First-principles data

* AlN(0001) with H2O adsorbed on a quarter of the first-layer Al atoms and OH on all the others, F atom (no bond to the surface; accepting 3 H bonds from O) of reacted HF (split into F (with no bond to the surface) and H (on O)), adsorbed at an areal density of 1.00/nm²: r2SCAN+rVV10 (remark: the slab has an unscreened polarization field; the surface is metastable, as it has a lower form; other products may be lower) shortest H-bond length H···A (accepted from O) 1.31 Å, height h above the top non-H atom of the adsorbate-free slab 1.5 Å